DFT (r2SCAN) run on NaBaB9O15 in R3c finished: avg. Bader vol. (Na) = 8.7 Å³, avg. Bader vol. (Ba) = 26.0 Å³, avg. Bader vol. (B) = 1.5 Å³, avg. Bader vol. (O) = 16.6 Å³
r²SCAN+rVV10 run on Na4YbSi2Te6 in C2 finished: avg. Bader vol. (Na) = 10.3 Å³, avg. Bader vol. (Yb) = 18.3 Å³, avg. Bader vol. (Si) = 16.1 Å³, avg. Bader vol. (Te) = 49.3 Å³
DFT (r2SCAN) run on CaCoGe3 in Cmmm, No. 65 finished: avg. Bader vol. (Ca) = 13.4 Å³, avg. Bader vol. (Co) = 15.0 Å³, avg. Bader vol. (Ge) = 21.3 Å³
DFT (r2SCAN) run on Y2Pt4CuP3 in P-4m2 finished: avg. Bader vol. (Y) = 14.8 Å³, avg. Bader vol. (Pt) = 20.3 Å³, avg. Bader vol. (Cu) = 12.2 Å³, avg. Bader vol. (P) = 15.3 Å³
r²SCAN+rVV10 run on ZrTe2S6 in C2/m finished: avg. Bader vol. (Zr) = 12.6 Å³, avg. Bader vol. (Te) = 19.1 Å³, avg. Bader vol. (S) = 28.2 Å³
DFT (r2SCAN) run on La4Au2O in Cmce finished: avg. Bader vol. (La) = 24.9 Å³, avg. Bader vol. (Au) = 38.8 Å³, avg. Bader vol. (O) = 13.4 Å³
DFT (r2SCAN) run on Ba4MgSb3O12 in Im-3m finished: avg. Bader vol. (Ba) = 21.7 Å³, avg. Bader vol. (Mg) = 5.0 Å³, avg. Bader vol. (Sb) = 9.7 Å³, avg. Bader vol. (O) = 13.4 Å³
DFT (r2SCAN) run on Ag2GaSn in P21/m finished: avg. Bader vol. (Ag) = 19.7 Å³, avg. Bader vol. (Ga) = 17.5 Å³, avg. Bader vol. (Sn) = 24.2 Å³
DFT (r2SCAN) run on Sr4Mg3Ir2 in C2/m finished: avg. Bader vol. (Sr) = 27.0 Å³, avg. Bader vol. (Mg) = 21.6 Å³, avg. Bader vol. (Ir) = 49.2 Å³
DFT (r2SCAN) run on Ni5Ga2Al in Cmmm, No. 65 finished: avg. Bader vol. (Ni) = 12.6 Å³, avg. Bader vol. (Ga) = 11.6 Å³, avg. Bader vol. (Al) = 5.4 Å³
DFT (r2SCAN) run on Ti4TaC5 in I4/m, No. 87 finished: avg. Bader vol. (Ti) = 7.8 Å³, avg. Bader vol. (Ta) = 10.4 Å³, avg. Bader vol. (C) = 12.3 Å³
DFT (r2SCAN) run on CaBi3O7 in Pnma, No. 62 finished: avg. Bader vol. (Ca) = 12.0 Å³, avg. Bader vol. (Bi) = 17.1 Å³, avg. Bader vol. (O) = 15.3 Å³
DFT (r2SCAN) run on RhPdP in F-43m, No. 216 finished: avg. Bader vol. (Rh) = 15.7 Å³, avg. Bader vol. (Pd) = 15.4 Å³, avg. Bader vol. (P) = 12.5 Å³
DFT (r2SCAN) run on BaPd4P2 in Cmmm, No. 65 finished: avg. Bader vol. (Ba) = 26.0 Å³, avg. Bader vol. (Pd) = 17.3 Å³, avg. Bader vol. (P) = 19.6 Å³
DFT (r2SCAN) run on AgTa4S8 in P63/mmc finished: avg. Bader vol. (Ag) = 18.3 Å³, avg. Bader vol. (Ta) = 12.8 Å³, avg. Bader vol. (S) = 23.7 Å³
DFT (r2SCAN) run on MgScNpO6 in P-31c finished: avg. Bader vol. (Mg) = 4.6 Å³, avg. Bader vol. (Sc) = 8.8 Å³, avg. Bader vol. (Np) = 13.0 Å³, avg. Bader vol. (O) = 13.8 Å³
r²SCAN+rVV10 run on La3YSe6 in Pnnm finished: avg. Bader vol. (La) = 21.7 Å³, avg. Bader vol. (Y) = 14.8 Å³, avg. Bader vol. (Se) = 32.4 Å³
DFT (r2SCAN) run on Sr5Au5Zn2 in C2/m, No. 12 finished: avg. Bader vol. (Sr) = 20.5 Å³, avg. Bader vol. (Au) = 36.8 Å³, avg. Bader vol. (Zn) = 20.9 Å³
DFT (r2SCAN) run on Mg17AuAl11 in Cm finished: avg. Bader vol. (Mg) = 8.1 Å³, avg. Bader vol. (Au) = 44.0 Å³, avg. Bader vol. (Al) = 35.0 Å³
DFT (r2SCAN) run on Fr2SrTa2O7 in I4/mmm, No. 139 finished: avg. Bader vol. (Fr) = 36.5 Å³, avg. Bader vol. (Sr) = 15.8 Å³, avg. Bader vol. (Ta) = 9.1 Å³, avg. Bader vol. (O) = 14.0 Å³
DFT (r2SCAN) run on BaSr2IrO6 in P21/c, No. 14 finished: avg. Bader vol. (Ba) = 23.4 Å³, avg. Bader vol. (Sr) = 17.2 Å³, avg. Bader vol. (Ir) = 10.7 Å³, avg. Bader vol. (O) = 14.7 Å³
DFT (r2SCAN) run on Mg3Cu4Al2 in C2/m, No. 12 finished: avg. Bader vol. (Mg) = 6.2 Å³, avg. Bader vol. (Cu) = 21.4 Å³, avg. Bader vol. (Al) = 15.2 Å³
DFT (r2SCAN) run on Sc2OsPt in Fm-3m finished: avg. Bader vol. (Sc) = 9.6 Å³, avg. Bader vol. (Os) = 24.3 Å³, avg. Bader vol. (Pt) = 23.9 Å³
r²SCAN+rVV10 run on K3YSb2Se6 in C2/m finished: avg. Bader vol. (K) = 21.4 Å³, avg. Bader vol. (Y) = 15.5 Å³, avg. Bader vol. (Sb) = 22.3 Å³, avg. Bader vol. (Se) = 36.8 Å³